Computed values

When tetragonal double perovskite Ba$_2$YTaO$_6$ is calculated with DFT-r2SCAN, the maximum phonon wavenumber is 815 cm^-1, the ⟨ω$_{ph}$⟩ is 280 cm^-1, the Debye characteristic temperature from the first moment of the phonon spectrum is 537 K, the maximum phonon gap is 110 cm^-1, the energy of zero-point lattice vibrations is 52.1 meV atom⁻¹ and the specific isochoric heat capacity c$_v$ at T = 298 K is 0.324 J g⁻¹ K⁻¹.
When NiCoRhO4 (P4122) is calculated with r2SCAN+U, the phonon free energy at 50 K is 66 meV atom⁻¹, the phonon free energy at 100 K is 65 meV atom⁻¹, the phonon free energy at 200 K is 57 meV atom⁻¹, the phonon free energy at 298 K is 42 meV atom⁻¹, the phonon free energy at 600 K is -39 meV atom⁻¹ and the phonon free energy at 1000 K is -204 meV atom⁻¹.
When orthorhombic NpI$_3$ (Cmcm) is calculated with r2SCAN+rVV10, the specific isochoric heat capacity c$_v$ at T = 298 K is 0.159 J g⁻¹ K⁻¹.
We ran DFT-r2SCAN on rhombohedral Ba$_2$Zn(BO$_3$)$_2$ (R-3m) (remark: without LO-TO splitting) and found that its ω$_{max}$(Γ) is 1209 cm^-1.
We ran DFT-r2SCAN on the P 2p core level of CuTi2(PO4)3 (R-3c) (reference: CoP, in space group 62) and found that its binding energy relative to the valence band maximum is 133.23 eV, its XPS binding energy shift is 3.73 eV, its initial-state shift is 1.51 eV and its screening correction to the initial-state core-level shift is 2.23 eV.
We ran HSE06 with spin–orbit coupling on electrons in HgCd2Se3 (Cc) and found that its Seebeck coefficient at 600 K and a carrier concentration of 1e+18 cm⁻³ is -265 uV/K and its Seebeck coefficient at 600 K and a carrier concentration of 1e+19 cm⁻³ is -107 uV/K.
When trigonal LaFeTeO$_6$ (P-31c) (evaluated at temperature T = 600 K) is calculated with r2SCAN+U, the median mean free path of heat-carrying phonons is 9.4 nm, the median group velocity of heat-carrying phonons is 2.6 km/s and the median relaxation time τ of the heat carriers is 3.4 ps.
We ran HSE06 with spin–orbit coupling on p-type carriers in trigonal Cs$_2$PtF$_6$ (P-3m1) (remark: The holes are so heavy that they may hop rather than move in bands, which the calculation assumes) and found that its Seebeck coefficient at 900 K and a carrier concentration of 1e+18 cm⁻³ is 810 uV/K, its Seebeck coefficient at 900 K and a carrier concentration of 1e+19 cm⁻³ is 612 uV/K, its Seebeck coefficient at 900 K and a carrier concentration of 1e+20 cm⁻³ is 414 uV/K and its Seebeck coefficient at 900 K and a carrier concentration of 1e+21 cm⁻³ is 209 uV/K.
We ran DFT-r2SCAN on hexagonal AgCuSc$_2$O$_4$ (P-6m2) and found that its powder SHG coefficient is 0.51 pm/V, its d$_{max}$ for E(2ω) ∥ E(ω) is 0.73 pm/V and its Miller's rule coefficient Δ is 0.006 pm/V.
We ran DFT-HSE06 on hexagonal HoMgIn (P-62m) and found that its σ$_{aa}$/τ at zero doping and T = 300 K is 52 ×10¹⁸ per Ω m s, its σ$_{aa}$/τ at zero doping and T = 600 K is 53 ×10¹⁸ per Ω m s, its σ$_{aa}$/τ at zero doping and T = 900 K is 54 ×10¹⁸ per Ω m s, its undoped conductivity σ along lattice vector c divided by scattering time τ at 300 K is 130 ×10¹⁸ per Ω m s, its undoped conductivity σ along lattice vector c divided by scattering time τ at 600 K is 130 ×10¹⁸ per Ω m s and its undoped conductivity σ along lattice vector c divided by scattering time τ at 900 K is 130 ×10¹⁸ per Ω m s.
We ran r2SCAN and r2SCAN+rVV10 on rock-salt RbI and found that its ε(0) is 5. In experiments on RbI (Fm-3m), the static permittivity is 5 (at 2 MHz).
We ran r2SCAN+rVV10 on Ga2Te5 (C2/m) (at 600 K) and found that its median v$_g$ (heat carriers, lowest-κ direction) is 0.84 km/s and its median lifetime of heat-carrying phonons along the direction of lowest thermal conductivity is 20 ps.
When rhombohedral Sr$_2$CuO$_2$Br (R-3m) is calculated with DFT-r2SCAN, the Sr c-axis RMS displacement at 298 K is 0.118 Å, the Sr RMS displacement ⊥ c at 298 K is 0.097 Å, the Cu c-axis RMS displacement at 298 K is 0.097 Å, the Cu RMS displacement ⊥ c at 298 K is 0.119 Å, the O c-axis RMS displacement at 298 K is 0.102 Å and the O RMS displacement ⊥ c at 298 K is 0.112 Å.
We ran DFT-HSE06 on hexagonal TbH$_3$ and found that its σ$_{aa}$/τ at zero doping and T = 300 K is 0.0049 ×10¹⁸ per Ω m s, its σ$_{aa}$/τ at zero doping and T = 600 K is 0.18 ×10¹⁸ per Ω m s, its σ$_{aa}$/τ at zero doping and T = 900 K is 0.75 ×10¹⁸ per Ω m s, its undoped conductivity σ along lattice vector c divided by scattering time τ at 300 K is 0.0051 ×10¹⁸ per Ω m s, its undoped conductivity σ along lattice vector c divided by scattering time τ at 600 K is 0.18 ×10¹⁸ per Ω m s and its undoped conductivity σ along lattice vector c divided by scattering time τ at 900 K is 0.76 ×10¹⁸ per Ω m s.
When monoclinic BiSbTe$_3$ (P2/m) is calculated with r2SCAN and r2SCAN+rVV10, the largest ω$_{LO}$ among the polar modes is 155 cm^-1.
When holes in LiErO2 (I41/amd) is calculated with r2SCAN with spin–orbit coupling, the Seebeck coefficient at 600 K and a carrier concentration of 1e+18 cm⁻³ is 796 uV/K, the Seebeck coefficient at 600 K and a carrier concentration of 1e+19 cm⁻³ is 598 uV/K, the Seebeck coefficient at 600 K and a carrier concentration of 1e+20 cm⁻³ is 400 uV/K and the Seebeck coefficient at 600 K and a carrier concentration of 1e+21 cm⁻³ is 207 uV/K.